Calculated properties

r2SCAN+rVV10 predicts that Y6Rh2AsTe3 (C2/m) has a L* (CIELAB colour) of 69, a CIELAB a* of -2, a b* (CIELAB color) of -2 and a CIELAB chroma C* of 3.

r2SCAN+rVV10 predicts that hexagonal KHgSb (P6$_{3}$/mmc) has a L* (CIELAB colour) of 71, a CIELAB a* of -6, a b* (CIELAB color) of -4 and a CIELAB chroma C* of 7.

DFT (r2SCAN) gives cubic YMgPdIn (F$\bar{4}$3m) a L* (CIELAB colour) of 66, a CIELAB a* of 16, a b* (CIELAB color) of -4 and a CIELAB chroma C* of 17.

DFT (r2SCAN) predicts that monoclinic CuSc$_{5}$S$_{4}$ (C2/m) has a L* (CIELAB colour) of 77, a CIELAB a* of 0.00, a b* (CIELAB color) of 26 and a CIELAB chroma C* of 26.

DFT (r2SCAN) predicts that tetragonal Ca$_{5}$Rh$_{2}$Au (I4/mcm) has a L* (CIELAB colour) of 77, a CIELAB a* of 2, a b* (CIELAB color) of 1 and a CIELAB chroma C* of 2.

DFT (r2SCAN) gives hexagonal Ti$_{4}$InBiN$_{2}$ (P$\bar{6}$m2) a L* (CIELAB colour) of 78, a CIELAB a* of 2, a b* (CIELAB color) of 1 and a CIELAB chroma C* of 2.

DFT (r2SCAN) gives orthorhombic SrRuGa$_{4}$ (Pmma) a L* (CIELAB colour) of 77, a CIELAB a* of -4, a b* (CIELAB color) of 0.00 and a CIELAB chroma C* of 4.

DFT (r2SCAN) predicts that cubic ThOs$_{2}$ (Fd$\bar{3}$m) has a L* (CIELAB colour) of 79, a CIELAB a* of 7, a b* (CIELAB color) of -3 and a CIELAB chroma C* of 7.

DFT (r2SCAN) predicts that Pt5AgZn4 (P4/mmm) has a L* (CIELAB colour) of 81, a CIELAB a* of 0.00, a b* (CIELAB color) of 4 and a CIELAB chroma C* of 4.

DFT (r2SCAN) predicts that orthorhombic BaCaAu$_{2}$ (Amm2) has a L* (CIELAB colour) of 67, a CIELAB a* of 14, a b* (CIELAB color) of 3 and a CIELAB chroma C* of 14.

DFT (r2SCAN) predicts that tetragonal Ba$_{2}$MgZn$_{7}$ (P$\bar{4}$m2) has a L* (CIELAB colour) of 81, a CIELAB a* of 7, a b* (CIELAB color) of 1 and a CIELAB chroma C* of 7.

r2SCAN+rVV10 gives monoclinic GeAsTe$_{3}$ (P2$_{1}$/m) a L* (CIELAB colour) of 81, a CIELAB a* of -1, a b* (CIELAB color) of -4 and a CIELAB chroma C* of 4.